We ran HSE06 on r²SCAN geometries on an O atom (bonded to 1 In, 1 Ga and 1 Zn; to 2 In and 1 Ga without the defect; 3.28 Å from the defect) at an O vacancy holding one H (charge -1; as H on metal; the missing O was bonded to 1 In and 3 Zn; nearest metals Zn at 1.7 Å, Zn at 1.9 Å, Zn at 2.6 Å, In at 3.1 Å and Ga at 3.3 Å) in amorphous InGaZnO4 (remark: such values missed their lab check; a learned potential made the glass; metals trap two of the electrons, and in HSE06 such forms are almost never as stable as charge +1) and found that its ¹⁷O QCC (C_Q) is -4.14 MHz.